First-principles data

With r²SCAN+rVV10, we obtain for the (001) surface of TiNbS4 (P2/m) a γ_surf of 0.2 J/m2.

Calculations on Tl4GeSe4 (P-421c) with HSE06 hybrid DFT yield a calculated smallest direct gap of 1.70 eV, a calculated energy gap including spin-orbit interaction of 1.54 eV, a density ρ of 6.49 g/cc and a formation energy ΔE_cp relative to the most competing phases of 12 meV/atom. In the lab, Tl4GeSe4 (monoclinic) shows a band gap of 1.6 eV and a density of 7.644 g/cm³ (X-ray density).

With HSE06 hybrid DFT, we obtain for TlCuCdSiS4 (P31) (temperature: 300) a κ_L along the highest-κ_L direction (BTE, HSE06, 300 K) of 0.76 W/m-K, a mean phonon thermal conductivity κ_ph at 300 K for isotopically pure material (Boltzmann transport, HSE06) of 0.71 W/m-K, a 4ph share of the total scattering rate of heat-carrying phonons at 300 K (HSE06 phonon BTE) of 14.4 %, a Λ at κ_cum/κ_L = 0.5 (HSE06 phonon BTE, 300 K) of 43.7 nm, an a-axis lattice thermal conductivity at 300 K (BTE, HSE06) of 0.76 W/m-K and a phononic thermal conductivity κ_ph parallel to the crystallographic b axis at 300 K from the BTE at the HSE06 level of 0.76 W/m-K.

With SCAN, we obtain for ScIr3H (Pm-3m) an atomic volume of 12 Å³ per atom.